## Rb4CsBr5 (110) surface (No. 139), 6.9-Å-thick slab
HSE06 results
mean NN distance: 3.444 Å
separation of the film's two opposite outermost atomic planes: 3.735 Å
smallest interatomic separation: 3.416 Å

## wurtzite-derived Mg2SbN3 (110) surface (No. 36), 5.1-Å-thick slab
HSE06 results
mean NN distance: 1.955 Å
separation of the film's two opposite outermost atomic planes: 3.498 Å
smallest interatomic separation: 1.905 Å

## SbSe (C2/m), sheet, 2 layers
r2SCAN+D3(BJ) results
mean NN distance: 2.659 Å
thickness between the outermost atoms: 11.02 Å
average spacing between neighboring layers: 7.101 Å

## BiIn3Ag2 (110) surface (No. 42), 9.9-Å-thick slab
r²SCAN results
mean NN distance: 2.850 Å
separation of the film's two opposite outermost atomic planes: 8.215 Å
smallest interatomic separation: 2.721 Å

## MnGeO3 (C2/c), (001) surface, 7.7 Å film
HSE06 results
remark: not the ground state
mean NN distance: 1.796 Å
separation of the film's two opposite outermost atomic planes: 6.630 Å
smallest interatomic separation: 1.695 Å

## Ir2WTi3, (110) film, slab thickness ca. 9 Å, Miller indices {110} in the underlying cubic lattice, Rh substitution at the outermost Ir positions
GGA-PBEsol results
mean NN distance: 2.598 Å
thickness between the outermost atoms: 6.625 Å
nearest-neighbour separation between a substitutional atom and the host film: 2.494 Å

## Al3PdCa2 (10-10) surface (No. 194), 9.7-Å-thick slab
r²SCAN results
mean NN distance: 2.841 Å
separation of the film's two opposite outermost atomic planes: 8.268 Å
smallest interatomic separation: 2.665 Å

## Ni5Pd4Fe4, (100) film, slab thickness of about 9 Å, indexed in the ordered cell, Fe atoms nearest the surface replaced with Mn
GGA-PBEsol results
mean NN distance: 2.449 Å
thickness between the outermost atoms: 8.689 Å
nearest-neighbour separation between a substitutional atom and the host film: 2.460 Å